DFT results

Within r²SCAN, the recoil ejection of S from the surface of S-substituted monoclinic HfO<sub>2</sub>(-111) (3.1 S/nm² on O sites, starting from the bare surface) (outward normal impulse on an outermost sulfur atom bound to the surface via 2 hafnium neighbors, 1.31 nm² simulation cell at 0 K) is found to have a mean S-Hf bond length between it and the substrate before the kick of 2.45 Å, an initial Bader charge of the S recoil atom of -1.07 e and an average Bader charge on the bonded Hf neighbours prior to recoil of 2.48 e.